DFT results

TaHfB₂N [R3m] was studied in DFT (r2SCAN), where its shear modulus equals 200 GPa and its Young's modulus equals 490 GPa.
Within optB86b-vdW, SiS₂F₁₂ [R3̄] is found to have an energy of formation of -2.22 eV per atom.
Within DFT (r2SCAN), an Ir₃Ge(103) slab [I4/mcm] is found to have a work function of 4.99 eV.
Within r²SCAN+rVV10, GaIn₃LiP₃TeS [Imm2] is found to have a Young's modulus of 64 GPa.
Within hybrid DFT (HSE06), Ge2As2S7 [P-1] is found to have a calculated least direct gap of 2.97 eV.
Al₃Be₄Si₅C₇N₃ [R3m] (temperature: 300) was studied in r²SCAN+rVV10, where its lattice thermal conductivity in its best direction at 300 K by the Boltzmann equation in r2SCAN equals 108.81 W/(m K), its mean lattice thermal conductivity with one isotope of each element at 300 K by the Boltzmann equation in r2SCAN equals 95.92 W/(m K), its share of the heat-carrying phonons' scattering that is by four-phonon collisions at 300 K by the Boltzmann equation in r2SCAN equals 2.4 %, its free path beyond which half of the heat is carried at 300 K by the Boltzmann equation in r2SCAN equals 128.9 nm, its lattice thermal conductivity along a at 300 K by the Boltzmann equation in r2SCAN equals 108.81 W/(m K) and its lattice thermal conductivity along b at 300 K by the Boltzmann equation in r2SCAN equals 108.81 W/(m K).
The (110) surface of Rb2WO3(TeO3) [P213] was studied in DFT (r2SCAN), where its surface energy equals 0.30 J/m².
Ga₃Ag [Pmm2] (spin-orbit: if heavy) was studied in anisotropic Eliashberg theory in r²SCAN, where its superconducting temperature by anisotropic Eliashberg theory in r2SCAN, with any correction for spin-orbit coupling equals 4.4 K.
Within DFT (r2SCAN), Ni₃Ge₄ [C2/m] is found to have a density of 7.88 g/cm³, an energy above competing phases of 37 meV/atom, a cohesive energy of 4.40 eV/atom and a states at Fermi level of 0.41 per eV per atom.
BaC₇ [Cmmm] (spin-orbit: if heavy) was studied in DFT (r2SCAN), where its resistivity at 300 K of a square wire 8 nm wide in r2SCAN, with any correction for spin-orbit coupling equals 21.3 μΩ cm.
Within r²SCAN+rVV10, Al₉Sb₅Te₆ [Pmm2] is found to have a shear modulus of 18 GPa and a Young's modulus of 46 GPa.
Within r²SCAN with the gap of HSE06, with independent particles, ZnSn2Cl6 [P1] (gap: HSE06) is found to have a thickness for an optical density of 3 at 193 nm of 85 nm, a film's refractive index n at 193 nm of 1.98 and a film's extinction coefficient k at 193 nm of 1.25.
Within DFT (r2SCAN), Tc [P6₃/mmc] is found to have a density of 11.44 g/cm³, an energy above competing phases of 2 meV/atom, a cohesive energy of 6.26 eV/atom and a states at Fermi level of 0.79 per eV per atom. In experiments on Tc (hcp, P63/mmc), the cohesive energy is 649 kJ/mol (heat of atomization at 298 K). In experiments on Tc (hex, P63/mmc), the density is 11.5 g/cm³.
Within DFT (r2SCAN), the (10-10) surface of covellite CuS [P63/mmc] is found to have a work function of 5.19 eV.
Zn₃KRbTe₄ [Ima2] was studied in r²SCAN+rVV10 with the gap of HSE06, with independent particles, where its film's extinction coefficient k at 248 nm equals 1.77 and its film's refractive index n at 248 nm equals 2.98.
Within DFT (r2SCAN), Ni3BeZn2 [P-3m1] is found to have a bulk modulus of 176 GPa.